Simulation summary

compound, symmetry, experiment, method, result
BaNi2Sn2O7, I4/mmm, -, r2SCAN+U shifted to the HSE06 gap, refractive index at 589 nm (across c) 2.07; refractive index at 589 nm (along c) 2.06
HTB-FeF3, Cmcm, "FeF3 (R-3c): refractive index = 1.541 (at 589 nm, in the basal plane), refractive index = 1.552 (at 589 nm, along c)", r2SCAN+U shifted to the HSE06 gap, refractive index at 589 nm (along a) 1.53; refractive index at 589 nm (along b) 1.52; refractive index at 589 nm (along c) 1.54
C30H28CuN8O6S2, P-1, -, r2SCAN+rVV10 shifted to the HSE06 gap, refractive index at 589 nm (at 24° from b) 1.65; refractive index at 589 nm (nearly perpendicular to the ab plane) 1.89; refractive index at 589 nm (at 40° from a) 2.06
La₂NTeF, "I-4m2, #119", -, r2SCAN shifted to the HSE06 gap, refractive index at 589 nm (across c) 2.87; refractive index at 589 nm (along c) 2.70